Simulation summary

Formula & System & Functional & Remark & Mean Born effective charge of Hf [e] & Mean Born effective charge of O [e] \\
\hline
HfO$_{2}$ (monoclinic, P21/c) & polar-phase (111) in-plane lattice, ε$_{∥}$ = -2%, this phase in its lowest-energy epitaxial orientation & r²SCAN+rVV10 & the monoclinic phase is strongly distorted & 5.17 & -2.58 \\